Computed values

r²SCAN+rVV10 predicts that Zr2TiN3 (I4/mmm, No. 139) has an electronic density of states near the Fermi level (within about 0.2 eV) of 0.363 states/eV per atom.

GGA-PBEsol gives a (111)-oriented lithium arsenide surface (Pm-3m, No. 221) (6.8 Å thin film) an electronic density of states near the Fermi level (within about 0.2 eV) of 0.394 states/eV per atom.

GGA-PBE predicts that D0a Cu3Al has an electronic density of states near the Fermi level (within about 0.2 eV) of 0.333 states/eV per atom.

GGA-PBEsol predicts that Au2Ag (P-3m1, No. 164) has an electronic density of states near the Fermi level (within about 0.2 eV) of 0.272 states/eV per atom and an average v_F of 12.80 10⁵ m/s.

GGA-PBEsol predicts that a (10-10)-oriented beta-diplatinum silicide surface (11.2 Å thin film) has an electronic density of states near the Fermi level (within about 0.2 eV) of 0.267 states/eV per atom.

r²SCAN gives TaW2 (Fmmm) an electronic density of states near the Fermi level (within about 0.2 eV) of 0.423 states/eV per atom and an average v_F of 7.890 10⁵ m/s.

LDA predicts that a (001)-oriented 3C-silver surface (8.1 Å thin film) has an electronic density of states near the Fermi level (within about 0.2 eV) of 0.289 states/eV per atom.

GGA-PBE predicts that a (11-20)-oriented AlB2-type yttrium diboride surface (6.5 Å thin film) has an electronic density of states near the Fermi level (within about 0.2 eV) of 0.612 states/eV per atom.

GGA-PBE gives a (10-10)-oriented RuIr2NiAl4 surface (R-3m, No. 166) (6.0 Å thin film) an electronic density of states near the Fermi level (within about 0.2 eV) of 0.464 states/eV per atom.

GGA-PBE predicts that C49 hafnium disilicide (Cmcm, No. 63) has an electronic density of states near the Fermi level (within about 0.2 eV) of 0.220 states/eV per atom.

RPBE predicts that a (010)-oriented TiMo surface (Cmmm, No. 65) (21.0 Å thin film) has an electronic density of states near the Fermi level (within about 0.2 eV) of 1.224 states/eV per atom.

GGA-PBE predicts that NiAs-type titanium monosulfide has an electronic density of states near the Fermi level (within about 0.2 eV) of 0.610 states/eV per atom.

r²SCAN gives a (001)-oriented alpha-Bi2Pd surface (16.8 Å thin film) an electronic density of states near the Fermi level (within about 0.2 eV) of 0.482 states/eV per atom.

GGA-PBEsol gives a (001)-oriented WMo2 surface (Fmmm, No. 69) (6.7 Å thin film) an electronic density of states near the Fermi level (within about 0.2 eV) of 0.959 states/eV per atom.

GGA-PBEsol gives a nanosheet of Ta2PdS6 (C2/m, No. 12) (1 monolayer) (remark: doubtful: the k-mesh, or the interpolation on it, may be too coarse) an electronic density of states near the Fermi level (within about 0.2 eV) of 0.157 states/eV per atom.

GGA-PBE gives a (11-20)-oriented MoSiC2 surface (P63mc, No. 186) (7.8 Å thin film) an electronic density of states near the Fermi level (within about 0.2 eV) of 0.338 states/eV per atom.